First-principles data

Q: What does HSE06 hybrid DFT give for a substitutional C impurity at the B site adjacent to a missing B atom in zinc-blende BN (charge +1, spin 3/2, about Cs symmetry, nucleus: B with 4 N at 1.53 to 1.58 Å, 1.53 Å from the atom with the most spin, mean of 4 alike)?
A: The boron-11 quadrupole coupling constant (QCC) is 0.27 MHz, the η is 0.48, the spin density integrated over the atom's Voronoi cell is -0.005 electrons, the s contribution to the site's PAW-sphere spin magnetisation is -0.004 electrons and the p-orbital spin population in the atom's PAW sphere is -0.011 electrons.